LiMn2As [P-4m2, No. 115] by DFT-r2SCAN (remark: the magnetic order is undecided) -> magnetization M 0.93 μB/atom
Na2CuVO4 [Pmn21, No. 31] by DFT-r2SCAN -> magnetization M 0.00 μB/atom
La2GeS [I41/amd, No. 141] by DFT-r2SCAN -> magnetization M 0.00 μB/atom
NaNO3 [P4332, No. 212] by r2SCAN+rVV10 -> magnetization M 0.00 μB/atom
KLiMnAs2O6 [P21] by r2SCANh -> magnetization M 0.00 μB/atom
ScHf2N3 [P63/mmc, No. 194] by DFT-r2SCAN -> magnetization M 0.00 μB/atom
Sr5LaV2O7N3 [P21, No. 4] by DFT-r2SCAN -> magnetization M 0.00 μB/atom
Ba4La8Zn3FeO20 [P-42m] by r2SCAN+U (remark: the magnetic order is undecided) -> magnetization M 0.11 μB/atom
Zr3CuS [Cmcm, No. 63] by DFT-r2SCAN -> magnetization M 0.00 μB/atom
BaLa6ThAs7O [P4/mmm] by r2SCAN+rVV10 -> magnetization M 0.00 μB/atom
Ca3GeTe4 [R3m] by r2SCAN+rVV10 -> magnetization M 0.00 μB/atom
La3SbP2 [Immm] by r2SCAN+rVV10 -> magnetization M 0.00 μB/atom
Rb7Ce3GdMnS12 [C2, No. 5] by r2SCAN+rVV10 (remark: the magnetic order is undecided) -> magnetization M 0.50 μB/atom
Er6Cu6BeSi5 [P31m, No. 157] by DFT-r2SCAN (remark: 4f moments left out; the magnetic order is undecided) -> magnetization M 0.04 μB/atom
RhCu3Be4 [P4/mmm, No. 123] by DFT-r2SCAN -> magnetization M 0.00 μB/atom
RePt4 [I4/m, No. 87] by DFT-r2SCAN -> magnetization M 0.00 μB/atom